Simulation summary

Compound & Case & Theory & Remark & O 1s XPS binding energy referred to the vacuum level of the surface before adsorption and calibrated to a single measured peak [eV] & XPS chemical shift of O 1s from the substrate component [eV] \\
\hline
surface of dried amorphous SiO2, with exposed Si atoms under strain and 1.4 free OH per square nanometre & O atom (in C5HF6O2; bonded to C) of reacted hexafluoroacetylacetone (enol) (split into C5HF6O2 (on Si) and H (on O)), coverage 0.69 × 10¹⁴ cm⁻² & HSE06 ΔSCF on r2SCAN+rVV10 geometries & its lab check passed, but had no case like this; one small patch, and a learned potential made the glass; the surface is metastable, as it has a lower form; other products may be lower & 537.92 & -0.24 \\